formula	symmetry	system	method	remark	result
MgAl	P2/m	-0.5% uniaxial strain along [001]	DFT-PBEsol	doubtful	N(E) within ~0.2 eV of EF 0.449 states/eV per atom
potassium indium pyrophosphate	C2	-	MACE-MPA-0 (machine-learned potential)	-	formation energy from the elements -2.3 eV atom⁻¹